Within transition-state theory on RPBE//r2SCAN+rVV10, the reaction CH3* + H* → CH4(g) (recombinative desorption) at two top atoms that face each other across a trough (Si-CH3 and Si-H) on otherwise H-covered Si(110) (1.25 nm² cell) (remark: r2SCAN+rVV10 missed its lab check on barriers) is found to have a log10 k (s⁻¹) for barrier crossing from the initial state of the path, 400 °C of -7.1, a log10 k (s⁻¹) for barrier crossing from the initial state of the path, 600 °C of -2.4, a log10 k (s⁻¹) for barrier crossing from the initial state of the path, 800 °C of 0.5 and a log10 k (s⁻¹) for barrier crossing from the initial state of the path, 1000 °C of 2.6.
The reaction TaCl5 → TaCl4* + Cl* (dissociative adsorption) on bare monoclinic HfO2(-111) (1.31 nm² cell) was studied in transition-state theory on r2SCAN+rVV10 (remark: this method missed its lab check on barriers), where its log10 of the first-order rate constant in s⁻¹ for barrier crossing from the adsorbed state at 100 °C equals 5.6, its log10 of the first-order rate constant in s⁻¹ for barrier crossing from the adsorbed state at 200 °C equals 7.1, its log10 of the first-order rate constant in s⁻¹ for barrier crossing from the adsorbed state at 300 °C equals 8.0 and its log10 of the first-order rate constant in s⁻¹ for barrier crossing from the adsorbed state at 400 °C equals 8.7.